Calculated properties

alpha-aluminum(III) oxide, Ge atom occupying an Al lattice site paired with a N atom occupying an O lattice site (Ge_Al–N_O), charge -1, spin 1/2, about C1 symmetry, nucleus: Al with 6 O at 1.84 to 2.00 Å, 3.42 Å from the atom with the most spin by PBEsol on HSE06 geometries (remark: this charge is never the stable one) => ²⁷Al CQ -4.22 MHz, site spin magnetisation (Voronoi-cell integration) 0.005 electrons
Hf(NMe2)4 adsorbed on 4H-SiC(000-1), with one H on each top C atom, 1.02 intact molecules per nm² by RPBE-D3//r²SCAN+rVV10 (remark: not checked against measurements) => E_slab+ads − E_slab − E_ads,free -0.84 eV
the reaction Rh(acac)(cod)* → Rh(acac)* + cod* on Rh(111) precovered with 23.5 B per nm², 1.57 nm² cell, acac: acetylacetonate, cod: 1,5-cyclooctadiene by harmonic transition-state theory on rev-vdW-DF2 (remark: this method missed its lab check on clean surfaces' barriers; the layer has a lower arrangement that the search missed; the barrier may be far too high, as the path may not begin at the reactant's lowest pose; the surface itself rearranges; the layer rearranges into a higher form than its reference, and a lower one may exist; the search may have missed a lower arrangement of the layer; the path may rise further; only an estimate, as no saddle converged; may be too fast, as any rise to the separated fragments isn't counted) => log10 γ at 300 °C, γ = reaction probability per gas-surface collision 0.0
amorphous Ga-Zn oxide (Ga:Zn = 1:1), Zn atom (bonded to 4 O; 3.63 Å from the defect) at an O vacancy holding one H (charge -1; as H on metal; the missing O was bonded to 1 Ga and 3 Zn; nearest metals Ga at 1.8 Å, Zn at 2.6 Å, Zn at 2.6 Å, Zn at 2.7 Å and Ga at 2.8 Å) by LAK on r²SCAN geometries (remark: such values missed their lab check; a learned potential made the glass; metals trap two of the electrons; includes a lasting rearrangement of the glass) => ⁶⁷Zn C_Q -14.7 MHz
α-germanium, substitutional vanadium atom, at the measured lattice, charge -1, spin 1, about Td symmetry, nucleus: Ge with 4 Ge at 2.45 Å, 8.0 Å from the atom with the most spin, mean of 12 alike by PBEsol on HSE06 geometries (remark: the isotropic part lacks core polarization) => a_iso(⁷³Ge) 0.46 MHz, b(⁷³Ge) (hyperfine tensor with A∥ = a + 2b) 0.06 MHz
initially bare bixbyite Y2O3(111), after adsorbing 1.5 HBr per nm², 1.94 nm² cell by r²SCAN+rVV10 => mean net atomic charge (Bader) of added H with 1 O neighbours 0.57 e, d_H-O (avg.), added H bound to 1 O 0.961 Å
an O vacancy near the interface of SiO2 on Si0.75Ge0.25(001) strained to Si, 2.0 Å into the amorphous SiO2 from interface 1, total charge 0, reaction: Si-Si + NH3 → Si-NH2 + H-Si by HSE06 (remark: one path at one site in one model; an end point may not be fully relaxed; the path dips below its end; not checked against measurements) => final-state energy on the reaction path, measured from the unreacted neutral site and isolated NH3 0.07 eV
bulk solid MgF2 in P42/mnm, etch reaction MgF2(s) + H(Me2amd)(g) → MgF(Me2amd)(g) + HF(g) (Me2amd = N,N'-dimethylacetamidinate) by rev-vdW-DF2//r²SCAN+rVV10 (remark: only r2SCAN+rVV10 has a lab check's verdict) => total reaction energy per atom removed 3.80 eV
tantalum(III) nitride (TaN) in Fm-3m, no. 225, suspended (100)-oriented film, 1.32 nm in thickness,, at 300 K, for charge transport in the [011] direction in a slab of 6 atomic planes by PBEsol + non-self-consistent spin-orbit coupling on rescaled r²SCAN geometries (remark: not checked against measurements) => ballistic conductance per unit width 20.8 G₀/nm, Sharvin conductance per unit area 1.23 ×10¹⁵ S/m², bulk-normalized ballistic conductance per area 0.778, conductivity relative to bulk at the same constant relaxation time 0.632
bare GaAs(110), etch step *AsH2 + *AsH → *As + AsH3(g) (AsH3 forming from AsH2 and a neighbouring AsH; once the site has reacted with 3 HBr), 1.35 nm² cell by r²SCAN+rVV10 (remark: its k-points omit Γ, so the gap may be too wide; the product's form varies between like surfaces) => highest occupied orbital energy ε_HOMO of the slab relative to E_vac (post-step, any volatile product removed) -6.06 eV, vacuum-aligned lowest unoccupied level of the product slab, free of gaseous products -4.46 eV
beta-trisilicon tetranitride, C atom occupying a Si lattice site paired with a Ge atom occupying a Si lattice site (C_Si–Ge_Si), total magnetic moment 1 μB for q = +1 and 0 μB for q = 0, metastable configuration at q = 0 by DD-r²SCAN (remark: from an extrapolated curve; such values missed their lab check) => E_rel (q = +1, from the q = 0 geometry) 1.58 eV
hydroxylated monoclinic HfO2(-111), with 2.3 terminal OH and 2.3 bridging OH per nm², after adding 3.1 HF per nm², one impact of a neutral 25 eV Ar atom, normal incidence, impact line 0.31 Å from a Hf atom 2.1 Å below the top and 1.68 Å from an O atom 1.6 Å below the top, slab at 0 K, at peak force on the projectile by r²SCAN+rVV10 on r²SCAN geometries (remark: not checked against measurements; one trajectory, not a mean) => relative potential energy (reference: substrate at rest, projectile far from the surface) 20.61 eV
hexagonal La2O3 in P-3m1, Al on La's site next to Hf on La's site, charge +1, C1 but nearly Cs symmetry, local vibrational mode: the highest of 5, mainly a stretch of O-Al by r2SCAN (remark: its lab check passed, but had no case like this) => harmonic vibrational frequency 702 1/cm, harmonic wavenumber after ¹⁶O → ¹⁸O isotopic substitution of one oxygen atom 1.81 Å from the defect's aluminum 675 1/cm
S substituting for O near the interface of amorphous HfO2 on single-layer WS2, layer: amorphous HfO2, distance from interface 1: 1.3 Å, bonded atoms: 3 Hf by HSE06+D3(BJ) (remark: one site in one model; this method missed its lab check) => Fermi-contact term A_iso for S-33, atom of highest spin density, q = +1 34.9 MHz
non-crystalline Ga2O3, Ga atom (neighbours O at 1.84, 1.87, 1.95 and 2.31 Å; H at 1.67 Å; nearest metal Ga at 3.15 Å; 1.67 Å from the defect) at an O vacancy holding one H (charge +1; as H on metal; the missing O was bonded to 3 Ga; nearest metals Ga at 1.7 Å, Ga at 2.1 Å, Ga at 2.3 Å, Ga at 3.3 Å and Ga at 3.3 Å) by LAK on r²SCAN geometries (remark: such values missed their lab check; a learned potential made the glass) => ⁷¹Ga C_Q -21.9 MHz, quadrupolar asymmetry 0.30
transformation of [CH3][N]1[Si]2[N]([CH3])[C]12[CH3]* to cyclo[C(CH3)(NCH3)N(CH3)Si]* on a Ni(111) slab by r²SCAN+rVV10//rev-vdW-DF2 (remark: the same calculation in rev-vdW-DF2 missed its lab check; further bonds break past the saddle; the top lies below the separated reactants or products) => Ea from the adsorbed reactant 0.53 eV